compound & symmetry & case & theory & remark & result \\
\hline
In2GaTe3(100) surface & Immm, #71 & film 6.5 angstroms in thickness & r²SCAN & - & D(E) averaged from about 0.2 eV below to about 0.2 eV above E_F 0.495 states/eV per atom \\
NaHg & - & (001) film, about 8 Å thick & r²SCAN & - & D(E) averaged from about 0.2 eV below to about 0.2 eV above E_F 0.441 states/eV per atom \\
beta-CoGa(110) surface & - & film 6.1 angstroms in thickness & GGA-PBEsol & - & D(E) averaged from about 0.2 eV below to about 0.2 eV above E_F 1.016 states/eV per atom \\
rock salt TiN(001) surface & Fm-3m, #225 & film 12.6 angstroms in thickness & GGA-PBEsol & - & D(E) averaged from about 0.2 eV below to about 0.2 eV above E_F 0.352 states/eV per atom \\
PdTe2 & - & film, in (10-10) orientation,, around 11 Å in thickness & r²SCAN & doubtful & D(E) averaged from about 0.2 eV below to about 0.2 eV above E_F 0.267 states/eV per atom \\
rhombohedral Bi(11-20) surface & R-3m, #166 & film 11.5 angstroms in thickness & GGA-PBE & doubtful & D(E) averaged from about 0.2 eV below to about 0.2 eV above E_F 0.122 states/eV per atom \\
L12 Fe3Pt & Pm-3m & (111) surface, 6.4 Å film & GGA-PBEsol & - & D(E) averaged from about 0.2 eV below to about 0.2 eV above E_F 1.298 states/eV per atom; spin polarization around the Fermi energy -63.30 %; largest local spin magnetic moment μ_spin 2.798 Bohr magnetons \\
Ni2AlSb & Pmn21 & (100) surface, 3.9 Å film & GGA-PBE & - & D(E) averaged from about 0.2 eV below to about 0.2 eV above E_F 0.853 states/eV per atom \\
TiMoN2(10-10) surface & P-3m1, #164 & film 9.8 angstroms in thickness & GGA-PBE & - & D(E) averaged from about 0.2 eV below to about 0.2 eV above E_F 0.440 states/eV per atom \\
AuInSn(11-20) surface & R-3m, #166 & film 7.0 angstroms in thickness & r²SCAN+SOC & doubtful & D(E) averaged from about 0.2 eV below to about 0.2 eV above E_F 0.431 states/eV per atom \\
PtAl & P4/mmm, #123 & - & GGA-PBE & - & D(E) averaged from about 0.2 eV below to about 0.2 eV above E_F 0.348 states/eV per atom; average electron speed at the Fermi level 8.761 10⁵ m/s \\
B20 MnSi(001) surface & - & film 9.0 angstroms in thickness & GGA-PBE & - & D(E) averaged from about 0.2 eV below to about 0.2 eV above E_F 0.553 states/eV per atom; spin polarization around the Fermi energy -35.12 %; largest local spin magnetic moment μ_spin 2.668 Bohr magnetons \\
GeSnC2 & R3m & (11-20) surface, 6.8 Å film & WC & - & D(E) averaged from about 0.2 eV below to about 0.2 eV above E_F 0.179 states/eV per atom \\
YGe3 & Cmcm, #63 & - & r²SCAN & - & D(E) averaged from about 0.2 eV below to about 0.2 eV above E_F 0.292 states/eV per atom \\
Fe2Co(001) surface & Fmmm, #69 & film 12.1 angstroms in thickness & GGA-PBE & - & D(E) averaged from about 0.2 eV below to about 0.2 eV above E_F 0.787 states/eV per atom; spin polarization around the Fermi energy -55.37 %; largest local spin magnetic moment μ_spin 2.697 Bohr magnetons \\
LuGa3 & - & (111) film, about 10 Å thick, with In for the outermost Ga & LDA (VWN) & doubtful & D(E) averaged from about 0.2 eV below to about 0.2 eV above E_F 0.479 states/eV per atom \\